DFT results

Calculations on In₂IrO₆ (space group Pnnm, no. 58) with r2SCAN yield a field gradient Vzz (Ir) of -22.1 ×10²¹ V/m² and a field gradient's asymmetry (Ir) of 0.08.

With r2SCAN, we obtain for Ag₂Au₂Zn₅ (space group C2/m, no. 12) a field gradient Vzz (Au) of -5.03 ×10²¹ V/m², a field gradient's asymmetry (Au) of 0.25, a quadrupole coupling size (Au) of 66.5 MHz and a highest NQR line (Au) of 33.6 MHz.

Calculations on Ba6PdAu (space group R-3) with r2SCAN yield a field gradient Vzz (Ba) of -7.46 ×10²¹ V/m², a field gradient's asymmetry (Ba) of 0.32, a quadrupole coupling size (Ba) of 42.6 MHz, a highest NQR line (Ba) of 21.6 MHz, a field gradient Vzz (Pd) of 0.62 ×10²¹ V/m² and a field gradient's asymmetry (Pd) of 0.00.

Calculations on Rb8Au3OBr3 (space group R-3m) with r2SCAN+rVV10 yield a field gradient Vzz (Au) of -2.74 ×10²¹ V/m², a field gradient's asymmetry (Au) of 0.92, a quadrupole coupling size (Au) of 36.2 MHz and a highest NQR line (Au) of 20.5 MHz.

Calculations on YHfIrO6 (space group P-31c) with r2SCAN yield a field gradient Vzz (Ir) of 21.2 ×10²¹ V/m², a field gradient's asymmetry (Ir) of 0.20, a quadrupole coupling size (Ir) of 418 MHz and a highest NQR line (Ir) of 211 MHz.

Calculations on Sc₃AuZn₈ (space group R3m, no. 160) with r2SCAN yield a field gradient Vzz (Au) of -0.41 ×10²¹ V/m², a field gradient's asymmetry (Au) of 0.00, a quadrupole coupling size (Au) of 5.43 MHz and a highest NQR line (Au) of 2.71 MHz.

With r2SCAN, we obtain for Sr₅Pt₂Au₂ (space group Cmce, no. 64) a field gradient Vzz (Pt) of -16.9 ×10²¹ V/m², a field gradient's asymmetry (Pt) of 0.25, a field gradient Vzz (Au) of -2.08 ×10²¹ V/m², a field gradient's asymmetry (Au) of 0.07, a quadrupole coupling size (Au) of 27.5 MHz and a highest NQR line (Au) of 13.8 MHz.

With r2SCAN, we obtain for Y4RuIr (space group P21/c) a field gradient Vzz (Ir) of -16.0 ×10²¹ V/m² and a field gradient's asymmetry (Ir) of 0.14.

Calculations on Ag₂AuSb (space group I4/mmm, no. 139) with r2SCAN yield a field gradient Vzz (Au) of 1.44 ×10²¹ V/m², a field gradient's asymmetry (Au) of 0.00, a quadrupole coupling size (Au) of 19.1 MHz and a highest NQR line (Au) of 9.54 MHz.

With r2SCAN, we obtain for Pd₂PtAu₂ (space group C2/m, no. 12) a field gradient Vzz (Pt) of 5.51 ×10²¹ V/m² and a field gradient's asymmetry (Pt) of 0.99.

Calculations on Fe₄RuIr₃ (space group I4/mmm, no. 139) with r2SCAN yield a field gradient Vzz (Fe) of -0.13 ×10²¹ V/m².

Calculations on Ta3Fe8Pt (space group R3m) with r2SCAN yield a field gradient Vzz (Pt) of 0.02 ×10²¹ V/m².

With r2SCAN, we obtain for Nb₂Rh₃Pt (space group Cmmm, no. 65) a field gradient Vzz (Pt) of 5.55 ×10²¹ V/m² and a field gradient's asymmetry (Pt) of 0.22.

With r2SCAN, we obtain for IrAu₃Zn₄ (space group P4/mmm, no. 123) a field gradient Vzz (Ir) of 6.37 ×10²¹ V/m², a field gradient's asymmetry (Ir) of 0.00, a quadrupole coupling size (Ir) of 126 MHz and a highest NQR line (Ir) of 62.9 MHz.

Calculations on MnPdAu2 (space group P4/mmm) with r2SCAN yield a field gradient Vzz (Au) of -9.42 ×10²¹ V/m², a field gradient's asymmetry (Au) of 0.97, a quadrupole coupling size (Au) of 125 MHz and a highest NQR line (Au) of 71.5 MHz.

Calculations on Ni2Ir (space group Immm) with r2SCAN yield a field gradient Vzz (Ir) of -6.88 ×10²¹ V/m² and a field gradient's asymmetry (Ir) of 0.24.

Calculations on MnRhPt₂ (space group P4/mmm, no. 123) with r2SCAN yield a field gradient Vzz (Pt) of -4.86 ×10²¹ V/m² and a field gradient's asymmetry (Pt) of 0.43.

With r2SCAN, we obtain for SrPtAuIn₂ (space group P4/nmm, no. 129) a field gradient Vzz (Pt) of -1.98 ×10²¹ V/m² and a field gradient's asymmetry (Pt) of 0.00.

With r2SCAN, we obtain for Y2Ir2In (space group Immm) a field gradient Vzz (Ir) of -23.1 ×10²¹ V/m², a field gradient's asymmetry (Ir) of 0.83, a quadrupole coupling size (Ir) of 456 MHz and a highest NQR line (Ir) of 253 MHz.

Calculations on Ba₂IrPdN (space group P4/mmm, no. 123) with r2SCAN+rVV10 yield a field gradient Vzz (Ir) of -66.9 ×10²¹ V/m² and a field gradient's asymmetry (Ir) of 0.00.

Calculations on Ti₃Mn₂Pt (space group P4/mmm, no. 123) with r2SCAN yield a field gradient Vzz (Pt) of -23.3 ×10²¹ V/m² and a field gradient's asymmetry (Pt) of 0.00.

With r2SCAN+U, we obtain for CoAu₂InO₆ (space group C2/c, no. 15) a field gradient Vzz (Au) of 9.74 ×10²¹ V/m² and a field gradient's asymmetry (Au) of 0.52.

Calculations on Cu₂AuPSe₄ (space group I4̄2m, no. 121) with r2SCAN yield a field gradient Vzz (Au) of 15.6 ×10²¹ V/m² and a field gradient's asymmetry (Au) of 0.00.

Calculations on Sr₂AuGa₃ (space group P6̄m2, no. 187) with r2SCAN yield a field gradient Vzz (Au) of 28.8 ×10²¹ V/m² and a field gradient's asymmetry (Au) of 0.00.